Simulation summary

Q: What does r2SCAN meta-GGA give for the full screw dislocation in Ge in Fd-3m (Burgers vector 1/2⟨110⟩, line along ⟨110⟩, lowest core structure found, dipole array with cores 20 Å apart) (remark: not checked against measurements; the cell has little or no gap, so it may not be converged)?
A: The shortest Ge-Ge bond length at the dislocation core is 2.38 Å and the maximum Ge–Ge bond length at the dislocation core is 2.60 Å.